Calculated properties

monoclinic WTiSiGe<sub>3</sub> in C2 by rev-vdW-DF2 → density of states within about 0.2 eV of the Fermi level 0.376 states/eV per atom
orthorhombic Mo2CuB2 in Immm by HSE06 → density of states within about 0.2 eV of the Fermi level 0.272 states/eV per atom
FeSi in Pm-3m, at 12 GPa by LDA → density of states within about 0.2 eV of the Fermi level 0.355 states/eV per atom, mean Fermi velocity 2.216 10⁵ m/s
tetragonal Mo<sub>2</sub>NbSb in P4<sub>2</sub>/mmc by optB88-vdW → density of states within about 0.2 eV of the Fermi level 0.541 states/eV per atom
tetragonal Ag<sub>3</sub>Te<sub>2</sub> in P4mm by HSE06 → density of states within about 0.2 eV of the Fermi level 0.402 states/eV per atom
orthorhombic HfPd<sub>5</sub> in Cmmm by r2SCAN → density of states within about 0.2 eV of the Fermi level 0.345 states/eV per atom
cubic Cu<sub>7</sub>In in Fm-3m by revTPSS → density of states within about 0.2 eV of the Fermi level 0.238 states/eV per atom
fcc Pd by GW (G0W0 from PBEsol) → density of states within about 0.2 eV of the Fermi level 2.290 states/eV per atom, mean Fermi velocity 2.972 10⁵ m/s
rhombohedral BaCrF<sub>6</sub> in R-3m, +1% biaxial (0001) strain at constant perpendicular cell length by r2SCAN+rVV10 (remark: doubtful: the run may have ended in a false, metastable or unconverged electronic or spin state) → density of states within about 0.2 eV of the Fermi level 0.635 states/eV per atom, spin polarisation near the Fermi level 100 %
tetragonal Y<sub>2</sub>FeZnC in P4/mmm, uniaxial strain ε = +3.6% along [110] by r2SCAN → density of states within about 0.2 eV of the Fermi level 0.420 states/eV per atom, energy relative to the unstrained cell 8.129 meV/atom, uniaxial stress, positive in tension 4.063 GPa
tetragonal ZnNi<sub>2</sub>Ga in P4/mmm by WC → density of states within about 0.2 eV of the Fermi level 0.546 states/eV per atom, mean Fermi velocity 4.686 10⁵ m/s
monoclinic Y<sub>2</sub>Co<sub>2</sub>RhSn in C2/m by r2SCAN (remark: doubtful: it relaxed to a cell whose proportions differ from the given one's by over 8%) → density of states within about 0.2 eV of the Fermi level 0.664 states/eV per atom, spin polarisation near the Fermi level -27.82 %, shear modulus (Hill average) 44.64 GPa, Young's modulus (Hill average) 117.3 GPa, largest spin moment on one atom 1.778 μB, Poisson's ratio (Hill average) 0.314